r2SCAN-L run on CrRu2Zn (Fm-3m, No. 225), pressure: 10 GPa finished: volume = 12.6 Å³ per atom
DFT-PBEsol run on Na2Sc2S3Te (C2) finished: volume = 26.3 Å³ per atom
DFT-PBEsol run on Mo3Pb (Pm-3n, No. 223) finished: volume = 16.8 Å³ per atom
optB88-vdW run on Pb2Sn2S3Se (R3m, No. 160) finished: volume = 28.0 Å³ per atom
DFT (r2SCAN) run on Ba2ScAsS6 (Fm-3m, No. 225) finished: volume = 23.7 Å³ per atom
DFT-PBEsol run on CaPtPb2O6 (Cmmm, No. 65), pressure: 7.5 GPa finished: volume = 13.4 Å³ per atom
DFT-PBEsol run on TaNi4Cu (F-43m, No. 216) finished: volume = 11.6 Å³ per atom
mBEEF run on Hf2TaSn (Ama2, No. 40) finished: volume = 19.8 Å³ per atom
DFT (r2SCAN) run on Sc3Zr2TiCo6 (Cmmm, No. 65), biaxially strained by +1.2% in the (001) plane (remark: doubtful) finished: volume = 15.8 Å³ per atom
MS0 run on SrH4O2Br2 (C2/m, No. 12) finished: volume = 21.3 Å³ per atom
DFT (r2SCAN) run on Lu3InS (Pm-3m, No. 221) finished: volume = 24.8 Å³ per atom
hybrid DFT (HSE06) run on Y3RhZn2 (P4/mmm, No. 123) finished: volume = 22.0 Å³ per atom
DFT-PBEsol run on Cs2CaCd2S4 (C2/m), +2.4% uniaxial strain along [100] finished: volume = 28.4 Å³ per atom
DFT-PBEsol run on Ba2HgO2Cl2 (C2/m, No. 12) finished: volume = 24.0 Å³ per atom
DFT (r2SCAN) run on ordered MgSe0.5Te0.5 (I-42d, No. 122), biaxially strained by -0.75% in the (100) plane finished: volume = 29.6 Å³ per atom
rev-vdW-DF2 run on Ge2Bi2Te5 (R3m, No. 160) finished: volume = 33.2 Å³ per atom